First-principles data

| formula | case | functional | remark | result |
|---|---|---|---|---|
| reaction cyclo[CCHCHCHCH]* → CHCHCHCHC* on Si-terminated HfSi(210) (axes b < c < a) | - | harmonic transition-state theory on rev-vdW-DF2 | this method missed its lab check on barriers; a much lower path may exist | 200 °C forward rate constant, log10(k/s⁻¹) -5.3; 300 °C forward rate constant, log10(k/s⁻¹) -2.0; 400 °C forward rate constant, log10(k/s⁻¹) 0.4; log10 k<sub>b</sub>(300 °C) in s⁻¹, backward reaction 0.0 |
| NH<sub>3</sub>* dissociation to NH<sub>2</sub>* and H* on the Al/Co-terminated CoAl(110) surface at a preadsorbed I coverage of 3.3 nm⁻² | in-plane cell area 0.91 nm² | harmonic transition-state theory on optB88-vdW//rev-vdW-DF2 | the same calculation in rev-vdW-DF2 missed its lab check on clean surfaces' barriers | 200 °C forward rate constant, log10(k/s⁻¹) 4.3; 300 °C forward rate constant, log10(k/s⁻¹) 5.7; 400 °C forward rate constant, log10(k/s⁻¹) 6.8; log10 of the site-normalized backward rate constant in s⁻¹ at unit coverages, 300 °C 0.4 |
| surface decomposition of CH<sub>3</sub>N* to CH<sub>3</sub>* + N* on the Al termination of Ni<sub>2</sub>Al<sub>3</sub>(10-11) | - | harmonic transition-state theory on r2SCAN+rVV10//rev-vdW-DF2 | the same calculation in rev-vdW-DF2 missed its lab check on barriers | 200 °C forward rate constant, log10(k/s⁻¹) -1.1; 300 °C forward rate constant, log10(k/s⁻¹) 1.6; 400 °C forward rate constant, log10(k/s⁻¹) 3.5; log10 of the site-normalized backward rate constant in s⁻¹ at unit coverages, 300 °C -11.9 |
| the reaction Ru(cymene)(tmm)* → Ru(cyclo[C(C(CH3)2)CHCHC(CH3)CHCH])(tmm)* + H* on Ru(0001) precovered with 1.9 tmm per nm² | 1.59 nm² cell, cymene: p-cymene, tmm: trimethylenemethane | harmonic transition-state theory on RPBE//rev-vdW-DF2 | the barrier may be too high, as the path starts above the reactants' lowest state; may be too fast, as any rise to the separated fragments isn't counted; the reactant is unbound in this method, so this means little | 200 °C forward rate constant, log10(k/s⁻¹) -19.0; 300 °C forward rate constant, log10(k/s⁻¹) -13.6; 400 °C forward rate constant, log10(k/s⁻¹) -9.8 |